Calculated properties

When InMn2Ti3 (space group P4/mmm, tetragonal) is calculated with r2SCAN, for the best-conducting or the mean polarisation (remark: above a zero of ε1 at 0.42 eV that is too damped to count), the lowest plasmon energy (best-conducting or mean polarization) is 14.69 eV. We ran r2SCAN, for the best-conducting or the mean polarisation on BiSc2O2 (space group I4/mmm) and found that its lowest plasmon energy (best-conducting or mean polarization) is 1.87 eV. When V2Ti2C3 (space group C2/m, monoclinic) is calculated with r2SCAN, for the best-conducting or the mean polarisation (remark: above a zero of ε1 at 0.84 eV that is too damped to count), the lowest plasmon energy (best-conducting or mean polarization) is 12.53 eV. We ran r2SCAN, for the best-conducting or the mean polarisation on sudburyite (PdSb) and found that its lowest plasmon energy (best-conducting or mean polarization) is 14.95 eV. We ran r2SCAN, for the best-conducting or the mean polarisation on Al2Cu5Pd (space group P-4m2, tetragonal) (remark: above a zero of ε1 at 2.63 eV that is too damped to count) and found that its lowest plasmon energy (best-conducting or mean polarization) is 17.97 eV. When Nb3TiC4 (space group Cmmm, orthorhombic) (wavelength: 555, thickness: 200) is calculated with PBEsol, for the best-conducting or the mean polarisation (remark: above a zero of ε1 at 1.68 eV that is too damped to count), the lowest plasmon energy (best-conducting or mean polarization) is 22.36 eV. When C36 MgNi2 (space group P63/mmc) is calculated with r2SCAN, for the best-conducting or the mean polarisation (remark: above a zero of ε1 at 3.70 eV that is too damped to count), the lowest plasmon energy (best-conducting or mean polarization) is 11.37 eV. When HgGeSe (space group Cmme, orthorhombic) is calculated with r2SCAN+rVV10, for the best-conducting or the mean polarisation (remark: above a zero of ε1 at 0.93 eV that is too damped to count), the lowest plasmon energy (best-conducting or mean polarization) is 7.26 eV.